{"formula": "the aqueous oxidation of the Ge-Ge bond of GeF3-GeH3 (a cluster model of germanium) by H2O2", "case": "3 further explicit waters, etchant at 1 mol/L, multistep oxidation", "xc": "LC-ωPBE-D3(BJ)/SMD//B3LYP-D4", "remark": "this method missed its lab check; the change with temperature is unreliable; B3LYP-D4 and ωB97M-V disagree, so the saddle may be misplaced; ωB97M-V's barriers for Ge and SiGe are far above those from measured etch rates", "log10 of the Eyring rate constant per bond (s⁻¹) at 80 °C and 1 M etchant": -6.4}
{"formula": "acid-mediated hydrolysis of the silicon–fluorine bond by aqueous H3O⁺ on a halogen-etched silicon surface modeled as a Si(SiH3)3–F cluster", "case": "1 further explicit water, etchant at 1 mol/L, direct path with no adduct", "xc": "DLPNO-CCSD(T)/CBS//B3LYP-D4 plus ωB97M-V/SMD solvation", "remark": "this method missed its lab check; the change with temperature is unreliable; rough, as its top isn't a saddle; with so few waters the separated reactants lie too high, so the etchant seems too reactive", "log10 of the Eyring rate constant per bond (s⁻¹) at 80 °C and 1 M etchant": -3.8, "log10 of the Eyring rate constant per bond (s⁻¹) at 160 °C and 1 M etchant": -2.0}
{"formula": "the aqueous cleavage of the Si-O bond of SiH-O at a corner of the cage Si4O6, whose other corners bear H (a cluster model of hydrogen silsesquioxane) by H3PO4", "case": "3 further explicit waters, etchant at 1 mol/L, associative path", "xc": "r2SCAN-D4/SMD//B3LYP-D4", "remark": "this method missed its lab check; the change with temperature is unreliable", "log10 of the Eyring rate constant per bond (s⁻¹) at 80 °C and 1 M etchant": 6.1, "log10 of the Eyring rate constant per bond (s⁻¹) at 160 °C and 1 M etchant": 5.4}
{"formula": "the aqueous cleavage of the Si-Si bond of Si(SiH3)(OH)2-SiH3 (a cluster model of silicon) by HCl", "case": "3 further explicit waters, etchant at 1 mol/L, its parts already together, direct path with no adduct", "xc": "ωB97M-V/C-PCM//B3LYP-D4", "remark": "this method missed its lab check; the change with temperature is unreliable", "log10 of the pseudo-first-order Eyring rate constant per bond in s⁻¹ at 80 °C and 1 mol/L preassociated etchant": -5.2}
{"formula": "Si-O bond breaking by H2SO4(aq) in SiO2 modeled as a Si(OSiH3)F2-OSiH3 cluster", "case": "3 further explicit waters, etchant at 1 mol/L, its parts already together, associative path", "xc": "r2SCAN-D4/SMD//B3LYP-D4", "remark": "this method missed its lab check; the change with temperature is unreliable", "log10 of the pseudo-first-order Eyring rate constant per bond in s⁻¹ at 80 °C and 1 mol/L preassociated etchant": 0.9, "log10 of the pseudo-first-order Eyring rate constant per bond in s⁻¹ at 160 °C and 1 mol/L preassociated etchant": 1.2}
{"formula": "Ge–H bond cleavage in the germanium cluster model GeH2(GeH3)-H by HF2⁻ in aqueous solution", "case": "3 further explicit waters, etchant at 1 mol/L, direct path with no adduct", "xc": "ωB97M-V/C-PCM//B3LYP-D4", "remark": "this method missed its lab check; the change with temperature is unreliable; ωB97M-V's barriers for Ge and SiGe are far above those from measured etch rates", "log10 of the Eyring rate constant per bond (s⁻¹) at 80 °C and 1 M etchant": -8.8}
{"formula": "Si-N bond breaking by HF(aq) in SiBN modeled as a Si(NH2)3-NHBH2 cluster", "case": "3 further explicit waters, etchant at 1 mol/L, associative path", "xc": "PBE0-D3(BJ)/SMD//B3LYP-D4", "remark": "this method missed its lab check; the change with temperature is unreliable; probably overstates the barrier, as another protonated group would leave first; ωB97M-V's Si-N barriers are far below those from measured etch rates", "log10 of the Eyring rate constant per bond (s⁻¹) at 80 °C and 1 M etchant": -1.4}
{"formula": "Si-N cleavage reaction in silicon nitride wet etching by aqueous NH2O⁻ (model cluster Si(NH2)3-NHSiH3)", "case": "3 further explicit waters, etchant at 1 mol/L, associative path", "xc": "PBE0-D3(BJ)/SMD//B3LYP-D4", "remark": "this method missed its lab check; the change with temperature is unreliable; ωB97M-V's Si-N barriers are far below those from measured etch rates", "log10 of the Eyring rate constant per bond (s⁻¹) at 80 °C and 1 M etchant": 2.2}
{"formula": "hydrolysis of the In–As bond in the InAs cluster model In(OH)2(H2O)-AsH2 by H2O in aqueous solution", "case": "3 further explicit waters, in pure water, hydrolysis", "xc": "DLPNO-CCSD(T)/CBS//B3LYP-D4 plus ωB97M-V/SMD solvation", "remark": "this method missed its lab check; the change with temperature is unreliable; the metal has fewer neighbors than in many solids, so may react far more easily than its film; the metal may hold too few waters; ωB97M-V's barriers on metals are below measured ones", "log₁₀(k_TST/s⁻¹) per bond (pure H₂O, 80 °C)": -4.6, "log₁₀(k_TST/s⁻¹) per bond (pure H₂O, 160 °C)": -3.2}
{"formula": "Ge-Si bond breaking by HCl(aq) in SiGe modeled as a Ge(SiH3)(OH)2-SiH3 cluster", "case": "3 further explicit waters, etchant at 1 mol/L, its parts already together, direct path with no adduct", "xc": "r2SCAN-D4/SMD//B3LYP-D4", "remark": "this method missed its lab check; the change with temperature is unreliable; ωB97M-V's barriers for Ge and SiGe are far above those from measured etch rates", "log10 of the pseudo-first-order Eyring rate constant per bond in s⁻¹ at 80 °C and 1 mol/L preassociated etchant": -9.6}
{"formula": "the aqueous cleavage of the Si-N bond of Si(OH)3-NHSi(OH)3 (a cluster model of silicon nitride) by OH⁻", "case": "3 further explicit waters, etchant at 1 mol/L, associative path", "xc": "r2SCAN-D4/SMD//B3LYP-D4", "remark": "this method missed its lab check; the change with temperature is unreliable; ωB97M-V's Si-N barriers are far below those from measured etch rates", "log10 of the Eyring rate constant per bond (s⁻¹) at 80 °C and 1 M etchant": 5.6}
{"formula": "silicon nitride wet-etch step in which water, aided by H2SO4, cleaves the Si-N bond of the model cluster Si(NHSiH3)3-NH2 in aqueous solution", "case": "3 further explicit waters, etchant at 1 mol/L, its parts already together, associative path", "xc": "PBE0-D3(BJ)/SMD//B3LYP-D4", "remark": "this method missed its lab check; the change with temperature is unreliable; ωB97M-V's Si-N barriers are far below those from measured etch rates", "log10 of the pseudo-first-order Eyring rate constant per bond in s⁻¹ at 80 °C and 1 mol/L preassociated etchant": 6.3, "log10 of the pseudo-first-order Eyring rate constant per bond in s⁻¹ at 160 °C and 1 mol/L preassociated etchant": 7.2}